Calculated properties

Compound; Symmetry; Theory; Result
monoclinic ordered InP0.25As0.5Sb0.25; Cm; GFN1-xTB (tight binding); lowest ω_opt(Γ) (< 0 if imaginary) -32.21 cm^-1
TaNbN2; P3m1; DFT-PBE; formation energy -0.93 eV per atom
HfTiSi2O8; I-4m2; DFT-PBEsol; "crystallographic density D_x 5.538 g/cc; mean nearest-neighbour distance 1.699 angstrom; a-axis length 6.451 angstrom; lattice constant c 5.915 angstrom; Ti-site bond length averaged over the 8 nearest neighbours 2.114 angstrom"
tetragonal lithium nickel oxide (LiNiO2); P-4m2; DFT-PBEsol; cell volume per atom 9.8 Å³ per atom